{"compound": "Sc4RuPd3", "space_group": "P4/mmm", "system": "(110) facet, 4.5 Å film", "method": "DFT (PBEsol)", "remark": "doubtful", "electronic density of states near the Fermi level (within about 0.2 eV) [states/eV per atom]": 0.755}
{"compound": "Co2AsTe2", "space_group": "P63/mmc", "system": "sheet, 1 layer", "method": "DFT (LDA)", "electronic density of states near the Fermi level (within about 0.2 eV) [states/eV per atom]": 0.617}
{"compound": "TaNb2W8", "space_group": "C2/m", "system": "(110) facet, 9.3 Å film", "method": "r²SCAN+rVV10", "electronic density of states near the Fermi level (within about 0.2 eV) [states/eV per atom]": 0.784}
{"compound": "TiRhCu2", "space_group": "I4/mmm", "system": "(100) facet, 7.1 Å film", "method": "LDA (VWN)", "electronic density of states near the Fermi level (within about 0.2 eV) [states/eV per atom]": 0.644}
{"compound": "V4Mo5", "space_group": "C2/m", "system": "(110) facet, 14.9 Å film", "method": "DFT (PBEsol)", "electronic density of states near the Fermi level (within about 0.2 eV) [states/eV per atom]": 0.821}
{"compound": "Ir3PtAl4", "space_group": "P4/mmm", "system": "(110) facet, 6.2 Å film", "method": "DFT (r2SCAN)", "electronic density of states near the Fermi level (within about 0.2 eV) [states/eV per atom]": 0.582}
{"compound": "Ba2IrNiZn6", "space_group": "R-3m", "method": "DFT (r2SCAN)", "electronic density of states near the Fermi level (within about 0.2 eV) [states/eV per atom]": 0.281}
{"compound": "Mn3Si4", "space_group": "I4/mmm", "system": "(001) facet, 9.2 Å film", "method": "hybrid DFT (HSE06)", "electronic density of states near the Fermi level (within about 0.2 eV) [states/eV per atom]": 0.258, "spin polarization ratio near the Fermi energy [%]": -26.11, "highest spin magnetic moment among all atomic sites [Bohr magnetons]": 1.052}
{"compound": "LaCu2SnSb", "space_group": "P4/nmm", "method": "BEEF-vdW", "electronic density of states near the Fermi level (within about 0.2 eV) [states/eV per atom]": 0.165}
{"compound": "Sc3NiAl3Si2", "system": "thin (10-10)-oriented layer, about 11 Å thick (on the ordered crystal's own axes), with Mg for the outermost Sc", "method": "DFT (r2SCAN)", "electronic density of states near the Fermi level (within about 0.2 eV) [states/eV per atom]": 0.418}
{"compound": "W2RuNi", "space_group": "I4/mmm", "method": "rev-vdW-DF2", "electronic density of states near the Fermi level (within about 0.2 eV) [states/eV per atom]": 0.491, "mean carrier speed at the Fermi energy [10⁵ m/s]": 6.272}
{"compound": "MnB4", "system": "thin (010)-oriented layer, about 11 Å thick, with C for the outermost B", "method": "hybrid DFT (HSE06)", "remark": "doubtful", "electronic density of states near the Fermi level (within about 0.2 eV) [states/eV per atom]": 0.113}
{"compound": "B19 MoRh", "space_group": "Pmma", "system": "(100) surface, 8.8 Å film", "method": "HSE03", "electronic density of states near the Fermi level (within about 0.2 eV) [states/eV per atom]": 0.749}
{"compound": "PuCu2Si2", "space_group": "I4/mmm", "system": "(100) facet, 5.9 Å film", "method": "DFT (r2SCAN)", "remark": "not the ground state", "electronic density of states near the Fermi level (within about 0.2 eV) [states/eV per atom]": 0.741, "spin polarization ratio near the Fermi energy [%]": 55.22, "highest spin magnetic moment among all atomic sites [Bohr magnetons]": 5.186}
{"compound": "TaSiTe", "space_group": "P4/nmm", "system": "sheet, 1 layer", "method": "MS-PBEl", "electronic density of states near the Fermi level (within about 0.2 eV) [states/eV per atom]": 0.421}
{"compound": "Ag2SbS3", "space_group": "Imm2", "system": "(010) facet, 11.8 Å film", "method": "hybrid DFT (HSE06)", "remark": "doubtful: the cell's symmetry or starting geometry may have kept it from a lower structure", "electronic density of states near the Fermi level (within about 0.2 eV) [states/eV per atom]": 0.076}